{"formula": "LiBGeS4", "sg": "I-4", "xc": "HSE06@PBE", "computed minimum direct band gap [eV]": 4.058}